{"compound": "gaseous SnCl(NMe2)", "system": "name: chloro(dimethylamido)tin", "method": "binary-encounter-Bethe (BEB) theory on Hartree-Fock orbitals with an ωB97M-V threshold", "remark": "not checked against measurements", "maximum total electron-impact ionization cross section [Å²]": 15.6, "electron energy at the peak of the ionisation cross section [eV]": 66}